RbLaIrO4 (I4mm) by DFT (PBE) => V/N 14.5 Å3/atom
ordered Hf₀.₅Ti₀.₅C (Pmmn) by DFT (PBE) => electronic DOS in a window of about ±0.2 eV centered on the Fermi energy 0.148 states/eV per atom
Pb₂Ca (P6₃/mmc), -3% biaxial strain in the (0001) plane by DFT (r2SCAN) => electronic DOS in a window of about ±0.2 eV centered on the Fermi energy 0.378 states/eV per atom, ΔE vs. the undeformed cell 16.48 meV atom⁻¹, mean in-plane stress σ_∥ (positive = tensile) -1.099 GPa
AlB3N4 (Imm2) by PET-MAD-S 1.6+D3(BJ) (machine-learned potential) => V/N 10.7 Å3/atom
Ba8As4OH2 (I4/mmm), -0.5% uniaxial strain along [001] by DFT (PBEsol) => calculated lowest direct bandgap 0.556 eV
Sn₂MgSr₂BaO₈ (P3̄m1) by HSE06@PBE => calculated band gap 3.81 eV
sinoite (disilicon dinitride oxide), +2% uniaxial strain along [100], other dimensions held by HSE06@PBE => calculated band gap 6.16 eV
TaTiGeSi₃ (C222), -1.5% biaxial strain in the (010) plane by DFT (r2SCAN) => electronic DOS in a window of about ±0.4 eV centered on the Fermi energy 0.269 states/eV per atom, ΔE vs. the undeformed cell 10.31 meV atom⁻¹, mean in-plane stress σ_∥ (positive = tensile) -7.710 GPa